Simulation summary

Formula & Symmetry & Case & Method & Remark & Result \\
\hline
Ni3Co3Fe2 & P-4m2, #115 & Li on the Ni site (Li(Ni)) (next to 4 Co, 4 Fe and 4 Ni), 16.7% Li & optB88-vdW & - & N(E) within ~0.4 eV of EF 0.918 states/eV per atom; spin polarisation near the Fermi level -37.08 %; total magnetic moment per cell 21.96 μB; largest local magnetic moment (spin contribution) 2.608 μB \\
Al11W2Ti3 & P4mm, #99 & Sn on the Al site (Sn(Al)) (site 1 of 7), 9.09% Sn & rSCAN & - & N(E) within ~0.4 eV of EF 0.423 states/eV per atom \\
InHf3N4 & Pm-3m, #221 & - & PBE & - & N(E) within ~0.4 eV of EF 0.287 states/eV per atom \\
TiCu6Al & Pmm2 & - & PBEsol & - & N(E) within ~0.4 eV of EF 0.466 states/eV per atom \\
Nb2AsP & Cm, #8 & Hf on the Nb site (Hf(Nb)) (site 5 of 6), 16.7% Hf & PBEsol & doubtful & N(E) within ~0.4 eV of EF 0.405 states/eV per atom \\
MgGeNSb & P3m1, #156 & neutral Ge self-interstitial (Ge(i)), 36-atom cell & LDA & - & N(E) within ~0.4 eV of EF 0.144 states/eV per atom \\
MoWN2 & Pmm2, #25 & S on the N site (S(N)) (next to 4 Mo and 2 W), 6.25% S & PBE & - & N(E) within ~0.4 eV of EF 0.552 states/eV per atom \\
WTaS3Se & P3m1, #156 & As on the Se site (As(Se)), 1 in 4 & rev-vdW-DF2 & - & N(E) within ~0.4 eV of EF 0.563 states/eV per atom \\
Co3Sn2S2 & R-3m & In substituting for Sn (8-fold site), 1 in 8 & PBEsol & - & N(E) within ~0.4 eV of EF 0.541 states/eV per atom; spin polarisation near the Fermi level 12.11 %; total magnetic moment per cell 2.773 μB; largest local magnetic moment (spin contribution) 0.248 μB \\
NiMoP & P-62m, #189 & Co on the Ni site (Co(Ni)), 1 in 9 & r2SCAN & - & N(E) within ~0.4 eV of EF 0.594 states/eV per atom \\
diiron phosphide & P-62m, #189 & Ni on the Fe site (Ni(Fe)) (15-fold site), 16.7% Ni & PBE & - & N(E) within ~0.4 eV of EF 0.764 states/eV per atom; spin polarisation near the Fermi level -43.68 %; total magnetic moment per cell 6.881 μB; largest local magnetic moment (spin contribution) 2.048 μB \\
beta′-ZnAu & - & - & RPBE & - & N(E) within ~0.4 eV of EF 0.245 states/eV per atom \\
B1 hafnium nitride & - & neutral vacancy on the N sublattice (V(N)), 32-atom cell & rev-vdW-DF2 & - & N(E) within ~0.4 eV of EF 0.314 states/eV per atom \\
Ba2N & R-3m & neutral Ba vacancy, 36-atom cell & PBEsol & - & N(E) within ~0.4 eV of EF 0.476 states/eV per atom \\
VTaC2 & R-3m & Ti substituting for Ta, 1 in 7 & AM05 & - & N(E) within ~0.4 eV of EF 0.402 states/eV per atom \\
Al2CuAg & P-6m2, #187 & In on the Ag site (In(Ag)), 11.1% In & r2SCAN & - & N(E) within ~0.4 eV of EF 0.302 states/eV per atom \\